Calculated properties

Q: What does HSE06-D3(BJ)//r2SCAN+rVV10 with a ωB97M-V cluster correction give for the reaction Si-H* + MoO2Cl2 → Si-(MoO2Cl2·H)* on H-capped silicon (100)-(2×1) surface, one H on each atom of the dimers (1.18 nm² surface unit cell) (remark: not checked against measurements)?
A: The reaction energy (from the separated reactants to the adsorbed products) is -0.77 eV.

Task: estimate the transition-state theory on HSE06-D3(BJ)//r2SCAN+rVV10 with a ωB97M-V cluster correction result for the etch step (*Ge)GeCl3 + Cl(g) → *Ge• + GeCl4(g) (Cl• breaking the last Ge-Ge back bond; once the site has reacted with 2 Cl2) on Ge(100)-(2×1) slab fully Cl-capped at the dimers, one Cl per dimer atom (surface unit cell of 1.28 nm²) (remark: r2SCAN+rVV10 missed its lab check on barriers; includes the strain of a crowded layer; semilocal DFT tends to lower or remove radicals' barriers).
Answer: log10 of the rate constant of crossing the barrier in s⁻¹ (from the adsorbed state, 25 °C) 3.6, log10 of the rate constant of crossing the barrier in s⁻¹ (from the adsorbed state, 250 °C) 7.3 and log10 of the rate constant of crossing the barrier in s⁻¹ (from the adsorbed state, 600 °C) 9.3

Task: estimate the r2SCAN result for an In atom (bonded to 5 O at 2.04 to 2.24 Å) in a-InGaZnO (In:Ga:Zn = 5:1:6) (quenched sample no. 3, free of defects) (remark: such values missed their lab check, which had only other elements; a learned potential made the glass).
Answer: quadrupole coupling C_Q of ¹¹⁵In -145 MHz and field-gradient asymmetry η 0.76

Q: What does PBEsol ΔSCF on r2SCAN+rVV10 geometries give for a surface Al atom (bonded to 3 N, and to C of the adsorbate; 0.1 Å above the adsorbate-free surface's top heavy atom) beside intact adsorbed AlMe3 on bare AlN(10-10) (coverage 1.08 per nm²) (remark: its lab check passed, but had no case like this; its calibration, in a metal, may not carry over; at best metastable, as a reacted form is lower)?
A: The core-level Al 2p3/2 binding energy (from the vacuum level of the adsorbate-free surface, calibrated to one measured line) is 77.99 eV.

Task: estimate the r2SCAN + T-matrix and Boltzmann transport result for a K-on-Si substitution in β-SiC (net charge: +1, unpaired electrons: 2, free-carrier scattering omitted) (remark: this method missed its lab check on dopants that give free carriers; the defect's scattering is probably a little low; leaves out scattering by the defect's spin or reorientation; may not be converged in the phonon mesh; rough, as it's largely extrapolated to long waves).
Answer: lattice thermal conductivity at 300 K (1e21 defects/cm³) 72.8 W/(m K)

Q: What does ωB97M-V//PBE0-D3(BJ) give for gaseous W(CO)5(py) (py: pyridine)?
A: The ground-state spin multiplicity is 1.

Task: estimate the PBEsol on rescaled r2SCAN geometries result for a free-standing [100] NW (diameter 1.25 nm) of NbAs in I41md, no. 109 (Nb12As12 per period, 24 atoms in total) (remark: partly reconstructed from the ideal cut; functionals differ widely on its moments; its moments gain little, and may vanish with more k-points).
Answer: largest atomic magnetic moment 0.00 μB

Q: What does rev-vdW-DF2 give for MoH2Cp adsorbed on Mo(110)?
A: The net Bader charge on the adsorbate is -0.54 e, the work function change on adsorption (one adsorbate per 1.12 nm²) is -0.52 eV and the highest harmonic wavenumber of the adsorbate is 3156 cm-1.

Task: estimate the r2SCAN+rVV10//rev-vdW-DF2 result for the reaction Sc(acac)* → Sc(CH3C(O)CHC(CH2)O)* + H* on Sc/Si-terminated ScSi(010) (axes c < a < b) (acac: acetylacetonate) (remark: the same calculation in rev-vdW-DF2 missed its lab check; the program warned about an electronic state; the barrier may be too low, as DFT didn't follow the whole path).
Answer: activation barrier from the adsorbed reactant 0.91 eV

Q: What does detailed balance with unit sticking on optB88-vdW//rev-vdW-DF2 give for Si(CH3)3(OC(CH3)(CHC(CH3)(O))) adsorbed on Co(0001) (remark: the same calculation in rev-vdW-DF2 missed its lab check on binding energies)?
A: The log10 of the desorption rate constant in s⁻¹ (200 °C) is -0.2, the log10 of the desorption rate constant in s⁻¹ (300 °C) is 3.5 and the log10 of the desorption rate constant in s⁻¹ (400 °C) is 6.0.

Q: What does transition-state theory on r2SCAN+rVV10 give for the reaction RuCpEt(CO)2 → Ru(C5H5)Et(CO)* + CO (RuCpEt(CO)2 = dicarbonyl(cyclopentadienyl)(ethyl)ruthenium) on Cu2O(100) with 5.6 bridging OH per nm² (a model of copper's native oxide) (1.43 nm² cell, gas at 10 Pa) (remark: this method missed its lab check on sticking probabilities; a lower path may exist; with estimated vibrations)?
A: The log10 of the net rate per site in s⁻¹, ignoring competing reactions (150 °C) is -13.2, the log10 of the net rate per site in s⁻¹, ignoring competing reactions (250 °C) is -11.1, the log10 of the net rate per site in s⁻¹, ignoring competing reactions (350 °C) is -9.6 and the log10 of the net rate per site in s⁻¹, ignoring competing reactions (450 °C) is -8.5.

Task: estimate the r2SCAN with HSE06 band edges result for an As-on-F substitution in α-AlF3 in R-3c, no. 167 (remark: the host's gap may be too narrow).
Answer: transition level above valence band (+1/0) 5.45 eV, transition level below conduction band (+1/0) 5.06 eV, transition level above valence band (0/-1) 7.39 eV, transition level below conduction band (0/-1) 3.13 eV, transition level above valence band (-1/-2) 9.30 eV and transition level below conduction band (-1/-2) 1.22 eV

Q: What does ωB97M-V//ωB97X-D3(BJ) give for the EI fragmentation NbCl + e⁻ → Cl⁺ + Nb + 2e⁻ in the gas phase (remark: not checked against measurements)?
A: The thermochemical threshold energy at 0 K is 17.52 eV.

Q: What does HSE06 give for wurtzite Al0.75Sc0.25N containing 8.33 at.% gallium relative to total cations (zero pressure, one Al32Sc12Ga4N48 SQS, single-domain state) (remark: not checked against measurements)?
A: The elastic constant C11 is 330 GPa, the elastic constant C12 is 147 GPa, the elastic constant C13 is 128 GPa, the elastic constant C33 is 254 GPa and the elastic constant C44 is 105 GPa.

Task: estimate the ωB97M(2)//PBE0-D3(BJ) result for the gas-phase reaction Cr(CO)5(PF3) → Cr(CO)4(PF3) + CO (remark: this method missed its lab check).
Answer: bond dissociation enthalpy at 298 K 195.4 kJ/mol

Task: estimate the optB86b-vdW result for a bilayer of WSSe (S-W-Se from the bottom) on MoSSe (S-Mo-Se from the bottom) in AbA CbC stacking (site letters run upward, cations lowercase and anions uppercase, layers constrained to equal in-plane lattice constants) (remark: not checked against measurements).
Answer: calculated band gap 1.18 eV

Q: What does optB86b-vdW give for an antiparallel bilayer of SnS2 on GaSe midway between AbbA BaC and AbbA CbA stacking (site letters run upward, cations lowercase and anions uppercase, layers constrained to equal in-plane lattice constants) (remark: not checked against measurements; sensitive to the choice of valence shells)?
A: The energy relative to AbbA BaC stacking is 14.97 meV per unit cell and the interlayer spacing between the facing atomic planes is 3.195 Å.

Q: What does HSE06-D3(BJ) on r2SCAN+rVV10 geometries give for one HCl molecule on free-standing monolayer h-BN with a triangular nine-atom hole (six B and three N) whose 9 rim atoms each carry one H (dissociated) (remark: Cl comes free of the sheet; one such state, which may not be the lowest)?
A: The calculated gap between the filled and empty levels at Γ (in a periodic sheet of 96 atoms) is 5.34 eV.

Task: estimate the ωB97M-V//ωB97X-D3(BJ) result for the gas-phase EI fragmentation PtO(OH)2 + e⁻ → [Pt(OH)2]⁺ + O + 2e⁻ (remark: not checked against measurements; a ground state's spin is unsure).
Answer: thermochemical threshold energy at 0 K 12.45 eV

Task: estimate the r2SCAN result for a Zn atom (bonded to 3 O; to 4 O without the defect; 2.33 Å from the defect) at an O vacancy holding one H (charge +1; as H on metal; the missing O was bonded to 1 In and 3 Zn; nearest metals Zn at 1.9 Å, In at 2.1 Å, Zn at 2.3 Å, Zn at 2.8 Å and Zn at 3.2 Å) in amorphous In-Zn oxide (In:Zn = 1:3) (remark: such values missed their lab check; a learned potential made the glass).
Answer: quadrupole coupling C_Q of ⁶⁷Zn 51.9 MHz and field-gradient asymmetry η 0.55

Q: What does r2SCAN+rVV10 give for the reaction AlMe3 → C3H8Al* + H* (by C-H scission; AlMe3 = trimethylaluminium) at a full inhibitor layer of aniline (bound by aniline → C6H6N* + ½ H2; 1.9 per nm²) on bare Ru(0001) (1.57 nm² cell) (remark: an unconfirmed saddle; other bonds change too)?
A: The Bader charge of the reacting C atom at the transition state is -0.48 e and the Bader charge of the reacting H atom at the transition state is -0.07 e.

Q: What does LDA on r2SCAN+rVV10 geometries give for a polar tetragonal (P4mm) BaTiO3(001) slab between the (001) faces of two short-circuited vanadium electrodes (16 cation planes thick, ending in TiO2 below and BaO above, bcc V strained to fit the film, abrupt single-domain model, polarized away from the top interface, reached by spontaneous reversal from the opposite polarity) (remark: the same calculation in HSE06 missed its lab check; the electrode is strained by up to 5.9%; carriers spilled into the film in r2SCAN+rVV10, so barriers and fields reflect a pinned band edge, not the interface)?
A: The electron barrier (interface that the polarization points away from) is -0.47 eV, the electron barrier (interface that the polarization points toward) is -0.05 eV, the hole barrier (interface that the polarization points away from) is 2.25 eV and the hole barrier (interface that the polarization points toward) is 1.83 eV.

Q: What does r2SCAN+rVV10 give for the removal of one surface atom as H2O(g) on rearranged OH-bearing amorphous Al2O3 surface at an adsorbed HF coverage of 5.4 nm⁻² (surface unit cell of 1.11 nm²) (remark: not checked against measurements; a rebuilt layer, which a real surface needn't reach; an upper bound; one patch of a glass that a learned potential made)?
A: The removal energy (at the easiest site found, with any ligands taken from the surface) is 1.02 eV.

Q: What does ωB97M-V//ωB97X-D3(BJ) give for gas-phase O2CH elimination from Mg(O2CH)⁺ leaving bare Mg⁺ (remark: not checked against measurements)?
A: The dissociation energy at 0 K is 4.36 eV.